| compound | system | theory | remark | E$_{seg}$ relative to the same defect in bulk TiSi$_{2}$ (negative = bound) [eV] |
|---|---|---|---|---|
| diffusion of the Si vacancy along the (113) twin boundary in C54 TiSi2 | with a the shortest axis and c the longest | RPBE | not checked against measurements | -1.68 |